Calculated properties

HfAu3 (R-3m) by DFT-LDA -> mean density of states in a window of roughly ±0.4 eV centred on EF 0.650 states/eV per atom
SnPtS4 (C2/m), at a pressure of 3 GPa by DFT-LDA -> mean density of states in a window of roughly ±0.4 eV centred on EF 0.289 states/eV per atom
NbTi3Si8 (Pmm2), +1% uniaxial strain along [100] by GGA-PBE (remark: doubtful: the average over energy may be far from the value at the Fermi level itself, and can even change the other way) -> mean density of states in a window of roughly ±0.4 eV centred on EF 0.335 states/eV per atom
Ni6MnS8 (Fm-3m) by GGA-PBEsol -> mean density of states in a window of roughly ±0.4 eV centred on EF 0.720 states/eV per atom, spin polarization near the Fermi level -4.80 %, maximum local spin moment 2.786 Bohr magnetons
CuO2 (Fd-3m) by GGA-PBEsol -> mean density of states in a window of roughly ±0.4 eV centred on EF 0.801 states/eV per atom, spin polarization near the Fermi level 58.70 %, maximum local spin moment 0.311 Bohr magnetons
Mn6Pt5Cu (Pmmm), ε_biax = -0.8% in the (010) plane by GGA-PBE -> mean density of states in a window of roughly ±0.4 eV centred on EF 0.583 states/eV per atom, spin polarization near the Fermi level -20.80 %, maximum local spin moment 3.808 Bohr magnetons, E_strain 0.598 meV/atom
CsFeSe2 (Immm), in the ferromagnetic phase by GGA-PBE -> mean density of states in a window of roughly ±0.4 eV centred on EF 0.548 states/eV per atom, spin polarization near the Fermi level 51.00 %, maximum local spin moment 2.474 Bohr magnetons
V2WHfN4 (P3m1) by GGA-PBEsol -> mean density of states in a window of roughly ±0.4 eV centred on EF 0.384 states/eV per atom
L12 Fe3Al (Pm-3m), spins ferromagnetic by GGA-PBEsol -> mean density of states in a window of roughly ±0.4 eV centred on EF 0.735 states/eV per atom, spin polarization near the Fermi level -20.31 %, maximum local spin moment 2.257 Bohr magnetons [expt.: Fe3Al (Fm-3m): ordered moment 2.2 μB (for Fe, Fe_I site with eight Fe neighbours, ordered compound)]
Ti3VO8 (Cmmm), +2.4% biaxial strain in the (001) plane by GGA-PBEsol (remark: doubtful) -> mean density of states in a window of roughly ±0.4 eV centred on EF 0.292 states/eV per atom, spin polarization near the Fermi level 81.75 %
Ni4GeSi3 (Cmc21) by r²SCAN -> mean density of states in a window of roughly ±0.4 eV centred on EF 0.258 states/eV per atom
LaMn3Si2 (P6/mmm), without spin polarization by r²SCAN -> mean density of states in a window of roughly ±0.4 eV centred on EF 1.446 states/eV per atom
Ba2Cu3O4Cl2 (I4/mmm) by GGA-PBE -> mean density of states in a window of roughly ±0.4 eV centred on EF 0.286 states/eV per atom
NaFeMnO4 (Imma), uniaxial strain ∥ [001]: -1.5% by GGA-PBEsol -> mean density of states in a window of roughly ±0.4 eV centred on EF 0.347 states/eV per atom, spin polarization near the Fermi level -8.62 %, maximum local spin moment 3.837 Bohr magnetons
TiTa4NbC6 (P3m1), +2.4% uniaxial strain along [0001], other dimensions held by GGA-PBEsol -> mean density of states in a window of roughly ±0.4 eV centred on EF 0.323 states/eV per atom, E_strain 10.64 meV/atom, stress along the uniaxial loading direction (positive for tension) 12.88 GPa
Ir2Ni6TiSi3 (Pm) by r²SCAN -> mean density of states in a window of roughly ±0.4 eV centred on EF 0.445 states/eV per atom
FePtNi6 (Cmcm) by GGA-PBE -> mean density of states in a window of roughly ±0.4 eV centred on EF 1.184 states/eV per atom, spin polarization near the Fermi level -56.76 %, maximum local spin moment 2.938 Bohr magnetons
Al6NP3Sb2 (P3m1), at a pressure of 1.5 GPa by GGA-PBE -> mean density of states in a window of roughly ±0.4 eV centred on EF 0.101 states/eV per atom
HfTi7Si8 (Cm), -2.4% uniaxial strain along [010] by r²SCAN -> mean density of states in a window of roughly ±0.4 eV centred on EF 0.367 states/eV per atom, E_strain 6.450 meV/atom, stress along the uniaxial loading direction (positive for tension) -5.399 GPa
HfNb7N8 (Cmmm) by revTPSS -> mean density of states in a window of roughly ±0.4 eV centred on EF 0.429 states/eV per atom
ZrMoN2 (P3m1) by MS2 -> mean density of states in a window of roughly ±0.4 eV centred on EF 0.407 states/eV per atom
Ag5In3Bi4 (Pmm2), with the lattice vectors of Ag5In3Sb4 by GGA-PBE -> mean density of states in a window of roughly ±0.4 eV centred on EF 0.394 states/eV per atom
Au10CdSn (C2), +0.75% biaxial strain in the (001) plane by GGA-PBEsol -> mean density of states in a window of roughly ±0.4 eV centred on EF 0.288 states/eV per atom, E_strain 0.802 meV/atom, average in-plane stress (σxx + σyy)/2 (tensile > 0) 1.077 GPa
NbW3Se8 (Pmm2), uniaxial strain ∥ [100]: -3% by DFT-LDA -> mean density of states in a window of roughly ±0.4 eV centred on EF 0.274 states/eV per atom